Computed values

HSE06 ΔSCF on r²SCAN+rVV10 geometries gives a surface In atom (bonded to 5 O, and to F of the adsorbate; 1.4 Å below the adsorbate-free surface's top heavy atom; one of 2 alike) beside reacted MoF6 (split into F5MoO (with O from the slab, on In) and F (on In)) on hydroxylated bixbyite In2O3(111), with 3.4 bridging OH per nm² (coverage 0.56 per nm²) (remark: its lab check passed, but had no case like this; its calibration, in a metal, may not carry over; other products may be lower) a BE(In 3d5/2) relative to E_vac of the surface prior to adsorption (single-line experimental calibration) of 448.82 eV.

PBEsol ΔSCF on r²SCAN+rVV10 geometries predicts that a surface In atom (bonded to 3 As, and to N of the adsorbate; 0.4 Å below the adsorbate-free surface's top heavy atom) beside intact adsorbed SiMe2(NMe2)2 on pristine In0.5Ga0.5As (110) facet (coverage 0.69 per nm²) (remark: its lab check passed, but had no case like this; the alloy is an ordered stand-in; its calibration, in a metal, may not carry over) has a BE(In 3d5/2) relative to E_vac of the surface prior to adsorption (single-line experimental calibration) of 449.00 eV.

HSE06 ΔSCF on r²SCAN+rVV10 geometries gives a surface In atom (bonded to 3 P, and to O of the adsorbate; 2.6 Å below the adsorbate-free surface's top heavy atom) beside reacted RuO4 (split into O3Ru (on In and P) and O (on In and P)) on pristine InP (110) facet (coverage 0.68 per nm²) (remark: its lab check passed, but had no case like this; its calibration, in a metal, may not carry over; other products may be lower) a BE(In 3d5/2) relative to E_vac of the surface prior to adsorption (single-line experimental calibration) of 449.43 eV.